Calculated properties

Q: What does CCSD(T)//ωB97X-D3(BJ) give for the gas-phase dissociative electron attachment e⁻ + AlCl(NMe2)2 → Al(NMe2)2⁻ + Cl (remark: not checked against measurements)?
A: The thermochemical threshold energy at 0 K is 4.02 eV.

Q: What does r²SCAN-D4//ωB97X-D3(BJ) give for the gas-phase dissociative electron attachment e⁻ + SeMePh → SePh + CH3⁻ (remark: not checked against measurements)?
A: The thermochemical threshold energy at 0 K is 2.44 eV.

Q: What does CCSD(T)//ωB97X-D3(BJ) give for the gas-phase electron-impact dissociative ionization e + SeH(NiPr₂) → Se(NiPr₂)⁺ + H + 2e (remark: not checked against measurements)?
A: The thermochemical threshold energy at 0 K is 9.81 eV.

Task: estimate the PBE0-D3(BJ)//ωB97X-D3(BJ) result for the gas-phase ion-pair formation e⁻ + La(NMe2)2(OH) → La(NMe2)2⁺ + OH⁻ + e⁻ (remark: not checked against measurements).
Answer: thermochemical threshold energy at 0 K 8.03 eV